DFT results

| Compound | Space group | System | Method | Remark | Result |
|---|---|---|---|---|---|
| gallium antimonide | F-43m, cubic | 1/2[1-10](111) slip, shuffle-set slip | LDA on r²SCAN geometries | not checked against measurements | unstable SFE with both in-plane and out-of-plane relaxation 814 mJ/m² |
| CoSi2 | Fm-3m | slip by 1/2[1-10] on (111), between atomic planes 1.53 Å apart | r2SCAN | not checked against measurements | γ_usf with in-plane atomic positions held fixed and relaxation along the plane normal 1914 mJ/m²; fraction of the full slip at which the generalized stacking fault energy peaks, relaxed only along the normal 0.5; theoretical shear strength from the maximum slope of the γ-surface slip path, with relaxation only perpendicular to the slip plane 17.73 GPa |
| Ga1 Ni3 | Pm-3m, cubic | 1/2[110](001) slip, interlayer distance across the slip plane: 1.77 Å | PBEsol on r²SCAN geometries | not checked against measurements | γ_usf with in-plane atomic positions held fixed and relaxation along the plane normal 1120 mJ/m²; generalized stacking fault energy (GSFE) at the end of the slip path, relaxed only normal to the fault plane -29.6 mJ/m² |
| scandium trialuminide | Pm-3m, cubic | 1/2[1-10](111) slip, interlayer distance across the slip plane: 2.36 Å | r2SCAN | not checked against measurements | γ_usf with in-plane atomic positions held fixed and relaxation along the plane normal 1042 mJ/m²; fraction of the full slip at which the generalized stacking fault energy peaks, relaxed only along the normal 0.6; theoretical shear strength from the maximum slope of the γ-surface slip path, with relaxation only perpendicular to the slip plane 10.09 GPa; generalized stacking fault energy (GSFE) at the end of the slip path, relaxed only normal to the fault plane 602 mJ/m² |